DFT results

crystal & case & method & result \\
\hline
gaseous CaMe & name: methylcalcium & ωB97M-V//ωB97X-D3(BJ) & energy change of the cation on relaxation from the neutral geometry -0.04 eV; ΔE$_{relax}$ (anion, neutral geometry → anion geometry) -0.02 eV \\
gaseous TiI2 & name: titanium diiodide & ωB97M-V//ωB97X-D3(BJ) & energy change of the cation on relaxation from the neutral geometry -0.26 eV \\